the study of a defect in DD-RSH-CAM (with r2SCAN+rVV10's lattice and size correction) gives boron substituting for carbon (B_C) in C12 Ge1 Si11 [P31m, #157] a defect's donor level by DD-RSH-CAM, below the conduction-band bottom of 3.00 eV, a defect's acceptor level by DD-RSH-CAM, above the valence-band top of 0.69 eV and a defect's deepest level by DD-RSH-CAM, from the nearer band edge of 0.69 eV.
r2SCAN+rVV10 predicts that a Hg1 S2 Se2 Y2(01-11) slab [P-3m1, #164] (remark: about 0.6 eV more on a face of like energy) has a semilocal ionisation energy of 5.92 eV and a semilocal electron affinity of 3.86 eV.
DFT (PBEsol) predicts that CdSnF4 [C2/c] has an energy of formation of -2.17 eV/atom.
r2SCAN+rVV10 predicts that Ba1 Nd2 O5 Pd1 [P4/mbm, #127] (remark: 4f levels left out) has a computed band gap of 2.73 eV.
DFT (r2SCAN) gives Zn3BeO4 [I-42m] a volume of 10.3 Å³/atom.
DFT (r2SCAN) predicts that Co1 Li2 N1 [P-3m1, #164] has a mean surface energy of the equilibrium shape of 0.68 J/m², a share of the equilibrium shape on its main form of face of 82 %, a flatness of the equilibrium shape of 1, an elongation of the equilibrium shape of 3.64, a sphericity of the equilibrium shape of 0.77 and a formation energy of a 5 nm particle of -0.308 eV per atom.
r2SCAN+U gives Nb1 O6 V2 [Pc, #7] a net moment of 0.33 μB/atom.
DFT (r2SCAN) predicts that Sb2 Ta5 W1 [P4/mmm, #123] has a net moment of 0.00 μB/atom.